DFT results

According to r2SCAN, monoclinic Ho₂HgO₄ (holmium mercury oxide) in C2/m, monoclinic (T/K = 300) has a lattice thermal conductivity within one 100 nm grain (a) of 3.6 W/(m K), a lattice thermal conductivity within one 100 nm grain (b) of 3.3 W/(m K) and a lattice thermal conductivity within one 100 nm grain (c) of 3.3 W/(m K). At the r2SCAN level, monoclinic Cu₈O₇ (copper oxide) in Cm, monoclinic (T/K = 600) shows a lattice thermal conductivity within one 100 nm grain (a) of 3.0 W/(m K), a lattice thermal conductivity within one 100 nm grain (b) of 4.5 W/(m K) and a lattice thermal conductivity within one 100 nm grain (c) of 2.8 W/(m K). At the r2SCAN level, CuCd2(PO4)2 in P-1 (at 300 K) shows a lattice thermal conductivity within one 100 nm grain (a) of 2.8 W/(m K), a lattice thermal conductivity within one 100 nm grain (b) of 2.6 W/(m K) and a lattice thermal conductivity within one 100 nm grain (c) of 2.7 W/(m K). At the r2SCAN+U level, triclinic Co₃Cr₄(PO₄)₆ in P1̄, triclinic (T/K = 600) shows a lattice thermal conductivity within one 100 nm grain (a) of 2.9 W/(m K), a lattice thermal conductivity within one 100 nm grain (b) of 2.5 W/(m K) and a lattice thermal conductivity within one 100 nm grain (c) of 2.6 W/(m K). According to r2SCAN+rVV10, Ca5SnTe6 in C2/m (at 300 K) has a lattice thermal conductivity within one 100 nm grain (a) of 2.7 W/(m K), a lattice thermal conductivity within one 100 nm grain (b) of 2.3 W/(m K) and a lattice thermal conductivity within one 100 nm grain (c) of 2.7 W/(m K). At the r2SCAN level, orthorhombic indium tellurate in Pnnm, orthorhombic (T/K = 300) shows a lattice thermal conductivity within one 100 nm grain (a) of 4.0 W/(m K), a lattice thermal conductivity within one 100 nm grain (b) of 8.9 W/(m K) and a lattice thermal conductivity within one 100 nm grain (c) of 6.3 W/(m K). At the r2SCAN level, rhombohedral Sr₆Cr₉O₂S₂₂ in R3̄, rhombohedral (T/K = 300) (remark: metallic, and in good metals electrons carry most of the heat; the lattice part leaves out scattering by electrons, so may be too high) shows a lattice thermal conductivity within one 100 nm grain (a) of 1.0 W/(m K), a lattice thermal conductivity within one 100 nm grain (b) of 1.0 W/(m K) and a lattice thermal conductivity within one 100 nm grain (c) of 0.63 W/(m K). According to r2SCAN, Zr2Pt2AlSb in I-42d (at 300 K) has a lattice thermal conductivity within one 100 nm grain (a) of 6.2 W/(m K), a lattice thermal conductivity within one 100 nm grain (b) of 6.2 W/(m K) and a lattice thermal conductivity within one 100 nm grain (c) of 5.8 W/(m K).